Task: estimate the r2SCAN result for ZrN [P63/mmc].
Answer: DOS within ~0.2 eV of EF 0.262 states/eV per atom

Task: estimate the LDA result for yttrium nickel phosphide (YNi₂P₂) [I4/mmm].
Answer: DOS within ~0.2 eV of EF 0.299 states/eV per atom